baddeleyite-type hafnium(IV) oxide, substitutional Y on the Hf site next to substitutional Zr on the Hf site, charge +1, spin 1, about C1 symmetry, nucleus: Y with 7 O at 2.16 to 2.37 Å, part of the defect, 2.37 Å from the atom with the most spin by HSE06 hybrid DFT (remark: the isotropic part lacks core polarization) => ⁸⁹Y principal hyperfine coupling constant (smallest in magnitude) 1.92 MHz, ⁸⁹Y HFC principal value (middle in magnitude) 2.25 MHz, yttrium-89 principal hyperfine coupling of greatest magnitude 2.70 MHz
HfZrO4 [Pc], Ga on Hf's site next to Y on Hf's site, polar orthorhombic phase, Hf and Zr in alternate (001) planes, charge -1, spin 1/2, about C1 symmetry, nucleus: Y with 7 O at 2.15 to 2.52 Å, part of the defect, 2.52 Å from the atom with the most spin by HSE06 hybrid DFT (remark: a lower, rearranged state exists; the isotropic part lacks core polarization) => ⁸⁹Y principal hyperfine coupling constant (smallest in magnitude) 0.73 MHz, ⁸⁹Y HFC principal value (middle in magnitude) 0.78 MHz, yttrium-89 principal hyperfine coupling of greatest magnitude -2.75 MHz
C-type yttrium sesquioxide, substitutional Al on the Y site next to substitutional N on the O site, charge +2, spin 1/2, on the Y site with 6 O at a mean 2.28 Å, about C1 symmetry, nucleus: Y with 6 O at 2.19 to 2.54 Å, 3.47 Å from the atom with the most spin by HSE06 hybrid DFT (remark: the isotropic part lacks core polarization) => ⁸⁹Y principal hyperfine coupling constant (smallest in magnitude) -3.79 MHz, ⁸⁹Y HFC principal value (middle in magnitude) -3.80 MHz, yttrium-89 principal hyperfine coupling of greatest magnitude -6.00 MHz